Calculated properties

formula & symmetry & system & method & result \\
\hline
Mg3CuO4 & Pm-3m, no. 221 & - & HSE & computed minimum vertical gap between the valence and conduction bands 1.57 eV \\
NaBeInF4 & P21/m & - & r2SCAN+rVV10 & effective mass of holes along c* 1.7 m0; b-axis hole effective mass 1.8 m0; a-axis hole mass m_h,a 11 m0 \\
AgLaI4 & C2/m, no. 12 & - & r2SCAN+rVV10 & in-plane conduction-band effective mass 1.3 m0; density-of-states mass of conduction electrons 4.4 m0; conduction-band effective DOS at room temperature 2.3e+20 cm⁻³; splitting between the lowest and second-lowest conduction bands 0.49 eV; m_h* 1.0 m0; effective mass of holes within the layers 0.81 m0 \\
Nb2Sm4Na2K2O13 & C2/c, no. 15 & - & r²SCAN & number of electrons in occupied 2p states per O atom 4.9; VBM-referenced center of mass of the occupied O 2p partial DOS -1.72 eV \\
InY6Ge2Te3 & C2/m, no. 12 & - & r2SCAN+rVV10 & Drude plasma frequency 1.99 eV; root mean square (RMS) electron velocity on the Fermi surface 3.69 ×10⁵ m/s; interconnect figure of merit ρλ 48.1 ×10⁻¹⁶ Ω m²; lowest plasma frequency ω_p 1.52 eV; maximum Drude plasma frequency 2.37 eV; product of resistivity and electron mean free path along the most favourable axis 33.8 ×10⁻¹⁶ Ω m² \\
MgIn2 & Cmcm & - & r²SCAN & g(E_F) 0.40 per eV per atom \\
AcCaKCl6 & P-31c, no. 163 & - & r2SCAN+rVV10 & VBM-referenced center of mass of the occupied Cl 3p partial DOS -0.88 eV \\
Sr2CrCO3F5 & P2_1/c, no. 14 & - & r2SCAN+U & hole mass m_h at 20 degrees from [101] 26 m0 \\
Al6Zr2Sc & P6/mmm, no. 191 & - & r²SCAN & g(E_F) 0.34 per eV per atom \\
NiY2Sb2 & P6_3/mmc, no. 194 & - & r²SCAN & g(E_F) 0.20 per eV per atom \\
ordered SrSn0.5Ge1.5 & Pnma, no. 62 & - & r²SCAN & EFG V_zz (Sn) -2.75 ×10²¹ V/m²; η of the EFG at Sn 0.91 \\
GaHfRh2 & I4/mmm, no. 139 & - & r²SCAN & 11 component of the elastic stiffness tensor in Voigt notation 279 GPa; 12 component of the elastic stiffness tensor in Voigt notation 174 GPa; 13 component of the elastic stiffness tensor in Voigt notation 165 GPa; 33 component of the elastic stiffness tensor in Voigt notation 292 GPa; 44 component of the elastic stiffness tensor in Voigt notation 96.4 GPa; 66 component of the elastic stiffness tensor in Voigt notation 139 GPa \\
C12H5N5O2S6 & P-1 & - & r2SCAN+rVV10 shifted to the HSE06 gap & computed absorption onset relative to the band gap 0.04 eV; energy at which direct absorption first reaches 10 per micrometre 0.96 eV; ideal solar cell efficiency for a 0.5 μm thick absorber with direct absorption only 21.2 % \\
Np3ZnNa4N8 & R-3m, no. 166 & - & r2SCAN shifted to the HSE06 gap & computed absorption onset relative to the band gap 0.46 eV; energy at which direct absorption first reaches 10 per micrometre 2.89 eV; α_direct at λ = 589 nm 0.044 per μm; ideal solar cell efficiency for a 0.5 μm thick absorber with direct absorption only 12.3 % \\
In2TlNaI8 & I-4m2, no. 119 & - & r2SCAN+rVV10 & nearest-neighbour bond length d(In–I) 2.73 Å; nearest-neighbour bond length d(Na–I) 3.39 Å; nearest-neighbour bond length d(Tl–I) 3.44 Å \\
Sn4PtPd15 & P4/mmm, no. 123 & 119Sn Mössbauer spectrum & r²SCAN & mean isomer shift δ with respect to CaSnO3 or SnO2 1.63 mm/s \\